Compound	Symmetry	System	Method	Result
fluorite-type CoSi2	Fm-3m	dilute Se solute	r2SCAN meta-GGA	dissolution energy of selenium 1.11 eV; enthalpy of solution of Se at saturation 1.76 eV; misfit volume of Se 4.4 Å^3
Ti8CN2	C2/m, No. 12	dilute Se impurity	r2SCAN meta-GGA	dissolution energy of selenium -0.98 eV; enthalpy of solution of Se at saturation 1.85 eV; misfit volume of Se 17.6 Å^3
Nb2C (diniobium carbide)	P-3m1, No. 164	dilute Se impurity	r2SCAN meta-GGA	dissolution energy of selenium 1.32 eV; enthalpy of solution of Se at saturation 3.18 eV; misfit volume of Se 12.4 Å^3; Se–vacancy binding energy 0.36 eV